1. BaBr2F8 [I-4], neutral Ba vacancy (12-fold site), 44-atom cell: HSE06 net spin magnetisation per cell 2 μB, largest local spin magnetic moment μ_spin 0.137 μB